r²SCAN gives a near-interface V_Ga-H defect at Si₃N₄ on the polar faces of Al₀.₂₅Ga₀.₇₅N (in Al₀.₂₅Ga₀.₇₅N, 3.2 Å from the metal-polar Al₀.₂₅Ga₀.₇₅N(0001)/Si₃N₄ interface (no. 1)) (remark: one site in one model; this method missed its lab check) a N-H bond distance, charge state -2 of 1.030 Å, a harmonic wavenumber of the N-H stretching vibration for charge state -2 of 3285 1/cm, an anharmonic N–H stretch-mode frequency at charge state -2 of 3110 1/cm, a harmonic vibrational frequency of the N-D stretch, charge -2 of 2400 1/cm and an anharmonic stretch wavenumber of the N-D bond, charge -2 of 2307 1/cm.